Task: estimate the MS2 result for NiSiTa (F-43m, no. 216).
Answer: D(E) averaged from about 0.2 eV below to about 0.2 eV above EF 0.686 states/eV per atom and average vF 3.991 10⁵ m/s